{"formula": "hafnium oxide (HfO2)", "sg": "P42/nmc, tetragonal", "xc": "DFT (PBEsol)", "remark": "doubtful: it includes the strain energy of another functional's geometry", "energy relative to the Pca21 phase [meV/atom]": 26.67}
{"formula": "AsIn2P", "sg": "R3m, rhombohedral", "xc": "DFT (PBE)", "energy relative to the Pca21 phase [meV/atom]": -117.9}
{"formula": "ZrSe2", "sg": "P21/c", "xc": "rVV10", "remark": "doubtful: it includes the strain energy of another functional's geometry", "energy relative to the Pca21 phase [meV/atom]": -29.34}